Computed values

With r2SCAN meta-GGA, we obtain for monoclinic Nb2O3F3 [C2/c, monoclinic] an rms electron velocity at the Fermi level of 4.24 10⁵ m/s.

Calculations on hexagonal LiMoN2 [P63/mmc, hexagonal] with r2SCAN meta-GGA yield an rms electron velocity at the Fermi level of 3.38 10⁵ m/s, a plasma frequency along the a axis of 4.66 eV, a plasma frequency along the b axis of 4.66 eV and a plasma energy along the c direction of 3.14 eV.